DFT results

Formula; Symmetry; Functional; Remark; Result
Br10CoEr6; P-1; r2SCAN+rVV10; -; "one-dimensional rms displacement of Er atoms at 298 K 0.104 Å; one-dimensional rms displacement of Co atoms at 298 K 0.090 Å; one-dimensional rms displacement of Br atoms at 298 K 0.136 Å"
V6Ni16Si7; Fm-3m; r²SCAN; -; "one-dimensional rms displacement of V atoms at 298 K 0.080 Å; one-dimensional rms displacement of Ni atoms at 298 K 0.064 Å; one-dimensional rms displacement of Si atoms at 298 K 0.066 Å"
CrS4TiZn; Imma; r²SCAN; -; "one-dimensional rms displacement of Zn atoms at 298 K 0.095 Å; one-dimensional rms displacement of Cr atoms at 298 K 0.081 Å; one-dimensional rms displacement of Ti atoms at 298 K 0.089 Å; one-dimensional rms displacement of S atoms at 298 K 0.085 Å"
Cd2P2Sr; P-3m1; r²SCAN; -; "one-dimensional rms displacement of Sr atoms at 298 K 0.096 Å; one-dimensional rms displacement of Cd atoms at 298 K 0.105 Å; one-dimensional rms displacement of P atoms at 298 K 0.090 Å"
Ba2N2Zn; I4/mmm; r²SCAN; -; "one-dimensional rms displacement of Ba atoms at 298 K 0.103 Å; one-dimensional rms displacement of Zn atoms at 298 K 0.103 Å; one-dimensional rms displacement of N atoms at 298 K 0.128 Å"
Cs3F3H12N4; I-43d; r²SCAN; -; "one-dimensional rms displacement of Cs atoms at 298 K 0.160 Å; one-dimensional rms displacement of N atoms at 298 K 0.171 Å; one-dimensional rms displacement of H atoms at 298 K 0.205 Å; one-dimensional rms displacement of F atoms at 298 K 0.171 Å"
Rb2Cu2TiS4; P42/mcm; r²SCAN; -; "one-dimensional rms displacement of Rb atoms at 298 K 0.137 Å; one-dimensional rms displacement of Cu atoms at 298 K 0.121 Å; one-dimensional rms displacement of Ti atoms at 298 K 0.087 Å; one-dimensional rms displacement of S atoms at 298 K 0.105 Å"
CaLa2Se4; I-42d; r2SCAN+rVV10; -; "one-dimensional rms displacement of Ca atoms at 298 K 0.113 Å; one-dimensional rms displacement of La atoms at 298 K 0.088 Å; one-dimensional rms displacement of Se atoms at 298 K 0.092 Å"
BaSrTe2; P4/mmm; r2SCAN+rVV10; -; "one-dimensional rms displacement of Ba atoms at 298 K 0.108 Å; one-dimensional rms displacement of Sr atoms at 298 K 0.119 Å; one-dimensional rms displacement of Te atoms at 298 K 0.112 Å"
F6Mn2Zn; P42/mnm; r2SCAN+U; -; "one-dimensional rms displacement of Zn atoms at 298 K 0.089 Å; one-dimensional rms displacement of Mn atoms at 298 K 0.093 Å; one-dimensional rms displacement of F atoms at 298 K 0.118 Å"
Al2MgSi2; P-3m1; r²SCAN; -; "one-dimensional rms displacement of Mg atoms at 298 K 0.127 Å; one-dimensional rms displacement of Al atoms at 298 K 0.096 Å; one-dimensional rms displacement of Si atoms at 298 K 0.092 Å"
BO4ScSr; Pnma; r²SCAN; -; "one-dimensional rms displacement of Sr atoms at 298 K 0.078 Å; one-dimensional rms displacement of Sc atoms at 298 K 0.073 Å; one-dimensional rms displacement of B atoms at 298 K 0.074 Å; one-dimensional rms displacement of O atoms at 298 K 0.086 Å"
BeN4Si2Zn; I-4; r²SCAN; -; "one-dimensional rms displacement of Zn atoms at 298 K 0.061 Å; one-dimensional rms displacement of Be atoms at 298 K 0.070 Å; one-dimensional rms displacement of Si atoms at 298 K 0.050 Å; one-dimensional rms displacement of N atoms at 298 K 0.057 Å"
In4P4SZn; R3m; r2SCAN+rVV10; -; "one-dimensional rms displacement of Zn atoms at 298 K 0.123 Å; one-dimensional rms displacement of In atoms at 298 K 0.102 Å; one-dimensional rms displacement of P atoms at 298 K 0.096 Å; one-dimensional rms displacement of S atoms at 298 K 0.099 Å"
copper chromium selenophosphate (CuCrP2Se6); C2; r2SCAN+rVV10; At 298 K the displacement of Cu is too large for harmonic theory to hold; "one-dimensional rms displacement of Cu atoms at 298 K 0.407 Å; one-dimensional rms displacement of Cr atoms at 298 K 0.100 Å; one-dimensional rms displacement of P atoms at 298 K 0.102 Å; one-dimensional rms displacement of Se atoms at 298 K 0.118 Å"
Sc5Si3; P63/mcm; r²SCAN; -; "one-dimensional rms displacement of Sc atoms at 298 K 0.080 Å; one-dimensional rms displacement of Si atoms at 298 K 0.083 Å"